Computed values

- rhombohedral Cl6 La3 Sb4 Sr4 (#166): DFT-r2SCAN formation enthalpy -2.14 eV/atom
- cubic Nd3 Pt3 Sb4 (#220): r2SCAN+rVV10 formation enthalpy -1.15 eV/atom
- monoclinic Be2 H7 La1 (#8): DFT-r2SCAN formation enthalpy -0.34 eV/atom
- LiLuSi2N4 (Pc): DFT-r2SCAN formation enthalpy -1.45 eV/atom
- NpPt2Si2 (P4/nmm): DFT-r2SCAN formation enthalpy -1.02 eV/atom
- ZrMo2O8 (C2/c): r2SCANh formation enthalpy -2.52 eV/atom
- tetragonal O6 Sr2 Ti1 Zr1 (#87): DFT-r2SCAN formation enthalpy -3.51 eV/atom
- tetragonal O4 Pu1 Rb2 (#139): DFT-r2SCAN formation enthalpy -2.46 eV/atom
- tetragonal C1 N1 Nb2 (#121): DFT-r2SCAN formation enthalpy -0.89 eV/atom
- CsFeF4 (I41/a): r2SCAN+U formation enthalpy -2.74 eV/atom
- cubic CaHfF6: DFT-r2SCAN formation enthalpy -4.14 eV/atom
- monoclinic Na1 Ni3 O6 (#8): r2SCAN+rVV10 formation enthalpy -1.20 eV/atom
- tetragonal Cl4 Cs2 O2 Os1 (#139): r2SCAN+rVV10 formation enthalpy -1.58 eV/atom
- LaOsSbO (P4/nmm): DFT-r2SCAN formation enthalpy -1.67 eV/atom
- monoclinic Ag5 Ba2 Bi1 Te6 (#12): r2SCAN+rVV10 formation enthalpy -0.69 eV/atom
- monoclinic Cl6 O2 S2 (#13): r2SCAN+D3 formation enthalpy -0.57 eV/atom
- monoclinic Mn1 O7 V2 (#5): r2SCAN+U formation enthalpy -2.13 eV/atom
- Ta2CoC MAX phase, treated as non-magnetic: DFT-r2SCAN formation enthalpy -0.25 eV/atom
- cubic Hg1 Se1 (#205): DFT-PBE formation enthalpy -0.13 eV/atom [experiment: Hg1 Se1 (F-43m): formation enthalpy -10.4 kcal/mol (298 K)]
- orthorhombic Cl1 I2 Zr1 (#25): r2SCAN+rVV10 formation enthalpy -1.43 eV/atom
- tetragonal Ac2 O2 Se1 (#139): DFT-PBE formation enthalpy -3.03 eV/atom
- N4S4F4 (P-421c): r2SCAN+D4 formation enthalpy -0.36 eV/atom
- tetragonal K2 O4 Os1 (#139): DFT-r2SCAN formation enthalpy -1.51 eV/atom
- orthorhombic Au1 K2 Pt3 (#63): DFT-r2SCAN formation enthalpy -0.21 eV/atom
- monoclinic F7 Tl1 Y2 (#11): DFT-PBE formation enthalpy -3.62 eV/atom
- orthorhombic Cd1 Cs1 Sc1 Se3 (#63): r2SCAN+rVV10 formation enthalpy -1.48 eV/atom
- hexagonal Al3 Ga1 Zr2 (#194): DFT-r2SCAN formation enthalpy -0.60 eV/atom
- rhombohedral Cd1 F6 Re1 (#148): DFT-r2SCAN formation enthalpy -2.39 eV/atom
- triclinic Mn2 O12 S3 (#2): DFT-r2SCAN formation enthalpy -1.60 eV/atom [experiment: Mn2 O12 S3 (phase not stated): formation enthalpy -635 kcal/mol (298 K)]
- tetragonal B2 Ca1 Co2 (#139): DFT-r2SCAN formation enthalpy -0.35 eV/atom
- Ra3Ba2Zr3O11 (P4/mmm): DFT-r2SCAN formation enthalpy -3.37 eV/atom
- tetragonal Au2 Ca1 Si1 Zn1 (#129): DFT-r2SCAN formation enthalpy -0.53 eV/atom